Task: estimate the rVV10+SOC result for the (100) surface of CoAlGe (P4/nmm) (11.7 Å film).
Answer: DOS near E$_F$ (about ±0.2 eV) 0.533 states/eV per atom, maximum spin magnetic moment on a single atom 0.192 μ_B and max. abs. orbital moment on a single atom 0.005 μ_B

Task: estimate the PBEsol result for a (10-10) film of ScCoGe (about 11 Å thick (on the ordered crystal's own axes), with Y for the outermost Sc).
Answer: DOS near E$_F$ (about ±0.2 eV) 0.844 states/eV per atom

Task: estimate the r2SCAN result for Sr2Bi3 (Immm).
Answer: frequency of the lowest Γ-point optical mode (negative values denote imaginary frequencies) 43.10 1/cm

Q: What does OFR2 give for a neutral missing As atom in As$_2$BaO$_8$Ti (#147) (36-atom supercell)?
A: The cell spin magnetic moment is 1 μ_B and the maximum spin magnetic moment on a single atom is 0.349 μ_B.

Q: What does r2SCAN give for a neutral missing Cl atom in Ba$_3$Cl$_2$Si (#71) (30-atom supercell)?
A: The average outward movement of the atoms coordinating the defect site is 0.010 Å and the largest displacement of a host atom is 0.033 Å.

Task: estimate the r2SCAN result for Cu substituting for Ru in Ba3CaRu2O9 (P-3m1) (25% Cu) (remark: doubtful: two programs disagree under PBEsol).
Answer: DOS near E$_F$ (about ±0.4 eV) 0.396 states/eV per atom, cell spin magnetic moment 3.218 μ_B and maximum spin magnetic moment on a single atom 1.521 μ_B

Q: What does r2SCAN give for Au$_2$SrYZn$_2$ (#164)?
A: The cell length a is 4.539 Å, the unit cell dimension c is 7.701 Å, the ρ$_{calc}$ is 8.475 g/cm³, the average distance from each atom to its closest neighbor is 2.831 Å and the minimum distance between any two atoms is 2.621 Å.

Task: estimate the optPBE-vdW result for the (001) surface of BaSn2O3 (Imma) (15.4 Å film).
Answer: ionization energy 4.40 eV

Experiment gives undoped O2Zr (phase not stated) a band gap of 5.8 eV (indirect).
Q: What does r²SCAN+D3(BJ) give for a substitutional Pt impurity at the Zr site in O$_2$Zr (#29) (1/16 substitution)?
A: The computed widest gap in the density of states around E$_F$ is 2.814 eV and the computed energy of the lowest unoccupied state relative to the highest occupied state is 2.814 eV.

Task: estimate the PBEsol result for the (110) AlMn$_2$Si surface (#123) (4.1 Å slab).
Answer: E$_{surf}$ 1.86 J/m²

Q: What does r²SCAN+rVV10 give for the (001) Cl$_4$FeK surface (#14) (9.7 Å slab)?
A: The electron affinity (EA) is 5.60 eV.

Q: What does SCAN give for Bi$_4$O$_{10}$SiSn (#8) (remark: doubtful: it includes the strain energy of another functional's geometry)?
A: The formation energy is -1.64 eV per atom.